First-principles data

[PBEsol] CdLa2Rh3 (R-3m, #166): formation energy = -0.55 eV/atom
[r2SCAN+rVV10] Br12OsS2 (C2/m, #12): formation energy = -0.35 eV/atom
[PET-OMAD-S (machine-learned potential)] Au2Cu3 (Fdd2, #43): formation energy = -0.01 eV/atom
[r2SCAN] SbTe (Fm-3m, #225): formation energy = 0.04 eV/atom
[LDA] Pb2STe3Zn2 (R3m, #160): formation energy = -0.24 eV/atom
[r2SCAN] Ag3Ti2 (I4/mmm, #139): formation energy = 0.07 eV/atom
[r2SCAN+rVV10] Pd3ZrSSe4 (P3m1): formation energy = -0.58 eV/atom
[RPA@r2SCAN] CN2Na2 (C2/m, #12) (remark: doubtful: it includes the strain energy of another functional's geometry): formation energy = -0.53 eV/atom
[PET-OMat-S (machine-learned potential)] AlGa2Te4 (Aem2, #39): formation energy = -0.30 eV/atom
[PBEsol] Al2LaO6Y (P4/mmm, #123): formation energy = -3.39 eV/atom
[LDA] HfSe2 (Pca2_1, #29) (remark: doubtful: it includes the strain energy of another functional's geometry): formation energy = -1.21 eV/atom
[N12] CaSbTe3 (R-3, #148) (remark: doubtful: it includes the strain energy of another functional's geometry): formation energy = -0.48 eV/atom
[PBEsol+D3(BJ)] AgZn2GaS4 (Aem2) (remark: doubtful: it includes the strain energy of another functional's geometry): formation energy = -0.67 eV/atom
[PET-OMat-S (machine-learned potential)] Pt7Ta (I4/mmm, #139): formation energy = -0.41 eV/atom
[HSE06] MgPb2 (Pnma, #62): formation energy = -0.03 eV/atom
[PET-OMat-S (machine-learned potential)] Ag2CdSiTe4 (Aem2, #39): formation energy = -0.13 eV/atom
[LDA] CHg2LaOs2 (P4/mmm, #123): formation energy = 0.08 eV/atom
[r2SCAN+rVV10] Ti8NiZn3 (P4/mmm): formation energy = -0.22 eV/atom
[MS0] Ga6NP3As2 (Pm) (remark: doubtful: it includes the strain energy of another functional's geometry): formation energy = -0.30 eV/atom
[HSE06] Ga2N7Sc3Y2 (I4mm, #107) (remark: doubtful: it includes the strain energy of another functional's geometry): formation energy = -1.36 eV/atom
[r2SCAN] CHfN3V3 (P4/mmm, #123): formation energy = -1.12 eV/atom
[PET-MAD-S 1.6 (machine-learned potential)] Ag2CuSn3Y3 (P-62m, #189): formation energy = -0.55 eV/atom
[PBEsol] OSeZn2 (P-4m2, #115): formation energy = -0.96 eV/atom
[PBEsol] La2Pt4GaAl3 (P-4m2): formation energy = -1.06 eV/atom